Calculated properties

compound, case, theory, remark, result
gaseous PCl2(SMe), name: dichloro(methanethiolato)phosphine, r2SCAN-D4//ωB97X-D3(BJ), not checked against measurements, vertical ionization energy 9.41 eV; adiabatic ionization energy 8.67 eV; adiabatic electron affinity 1.35 eV; anion vertical detachment energy 2.89 eV
gaseous TiCpCl, name: chloro(cyclopentadienyl)titanium, ωB97M-V//ωB97X-D3(BJ), not checked against measurements, vertical ionization energy 6.89 eV; adiabatic ionization energy 6.80 eV; vertical electron affinity 0.38 eV
gaseous AsH2(NMe2), name: (dimethylamino)arsine, B2GP-PLYP-D3(BJ)//ωB97X-D3(BJ), not checked against measurements, vertical ionization energy 8.56 eV; adiabatic ionization energy 7.73 eV
gaseous GaF(NH2), name: amidofluorogallium, B2GP-PLYP-D3(BJ)//ωB97X-D3(BJ), not checked against measurements, vertical ionization energy 9.09 eV; adiabatic ionization energy 7.84 eV; vertical electron affinity 1.59 eV; adiabatic electron affinity 2.04 eV; anion vertical detachment energy 2.42 eV
gaseous ZrHCl, name: chlorohydridozirconium, ωB97M-V//ωB97X-D3(BJ), not checked against measurements, vertical ionization energy 7.17 eV; adiabatic ionization energy 7.01 eV; vertical electron affinity 0.95 eV; adiabatic electron affinity 1.12 eV; anion vertical detachment energy 1.24 eV
gaseous YH(OMe)2, name: hydridodimethoxoyttrium, ωB97M-V//ωB97X-D3(BJ), not checked against measurements, vertical ionization energy 9.04 eV; adiabatic ionization energy (the cation is rearranged) 7.41 eV; vertical electron affinity 0.15 eV; adiabatic electron affinity 0.41 eV; anion vertical detachment energy 0.57 eV
gaseous Ge(O)Me, name: methyloxogermanium, CCSD(T)//ωB97X-D3(BJ), not checked against measurements, vertical ionization energy 8.94 eV; adiabatic ionization energy 7.97 eV; vertical electron affinity 1.88 eV; adiabatic electron affinity 2.13 eV; anion vertical detachment energy 2.23 eV
gaseous SnH3(NMe2), name: (dimethylamido)trihydridotin, ωB97M-V//ωB97X-D3(BJ), not checked against measurements, vertical ionization energy 8.09 eV; adiabatic ionization energy 7.46 eV
gaseous SnCl3(NC4H8), name: trichloro(pyrrolidino)tin, r2SCAN-D4//ωB97X-D3(BJ), not checked against measurements, vertical ionization energy 8.65 eV; vertical electron affinity 0.63 eV; adiabatic electron affinity 2.13 eV; anion vertical detachment energy 3.29 eV
gaseous TiCl2I, name: dichloroiodotitanium, r2SCAN-D4//ωB97X-D3(BJ), -, vertical ionization energy 8.53 eV
gaseous IrCp(thf), name: (cyclopentadienyl)(tetrahydrofuran)iridium, B2GP-PLYP-D3(BJ)//ωB97X-D3(BJ), not checked against measurements; a ground state's spin is unsure, vertical ionization energy 5.43 eV; adiabatic ionization energy 5.17 eV; adiabatic electron affinity (the anion is in loosely held pieces) 0.17 eV; anion vertical detachment energy (the anion is in loosely held pieces) 1.49 eV
gaseous SiMe3(CH2Ph), name: (benzyl)trimethylsilane, ωB97M-V//ωB97X-D3(BJ), not checked against measurements, vertical ionization energy 8.34 eV; adiabatic ionization energy 7.92 eV
gaseous SeO2(OH)2, name: dihydroxodioxoselenium, PBE0-D3(BJ)//ωB97X-D3(BJ), not checked against measurements, vertical ionization energy 11.85 eV; adiabatic ionization energy 11.15 eV; vertical electron affinity 0.21 eV; adiabatic electron affinity 1.81 eV; anion vertical detachment energy 3.78 eV
gaseous CF, name: carbon monofluoride, CCSD(T)//ωB97X-D3(BJ), not checked against measurements, vertical ionization energy 9.47 eV; vertical electron affinity 0.08 eV; anion vertical detachment energy 0.78 eV
gaseous AlCpCl2, name: dichloro(cyclopentadienyl)aluminium, B2GP-PLYP-D3(BJ)//ωB97X-D3(BJ), not checked against measurements, vertical ionization energy 9.46 eV; adiabatic ionization energy 8.94 eV; adiabatic electron affinity (the anion is rearranged) 0.78 eV; anion vertical detachment energy (the anion is rearranged) 2.55 eV
gaseous Hf(tBu)Cl3, name: (tert-butyl)trichlorohafnium, PBE0-D3(BJ)//ωB97X-D3(BJ), not checked against measurements, vertical ionization energy 8.84 eV; adiabatic ionization energy 8.04 eV; vertical electron affinity 0.20 eV; adiabatic electron affinity 0.72 eV; anion vertical detachment energy 1.75 eV